formula; symmetry; system; theory; volume [Å³/atom]
MoN₂; P6̄m2, hexagonal; +0.75% biaxial strain in the (0001) plane; r²SCAN; 10
LuLa₃O₆; P3m1, trigonal; at 20 GPa; HSE; 14
CsKPdCl4; Pmmm; -; HSE; 35
Hf3InB; Pm-3m; -; DFT-LDA; 18
SnTe₃; P4/mmm, tetragonal; -; GGA-PBEsol; 31
GaRu₃NbTi; Amm2, orthorhombic; +3% uniaxial strain along [001]; HSE; 15
Ca₄SeS₂Te; Pmmm, orthorhombic; -; r²SCAN; 26
LuYH₄S₄Cl₂; Pm, monoclinic; -; r2SCAN+rVV10; 18
Ga₃SbN₃As; P3m1, trigonal; -; AM05; 16
RhTi₂; I4/mmm, tetragonal; -; MS-B86bl; 15
LuHAt₂; P6₃/mmc, hexagonal; -; HSE06+D3; 28
In2Ga2NP2As; Pmm2; -; HSE; 21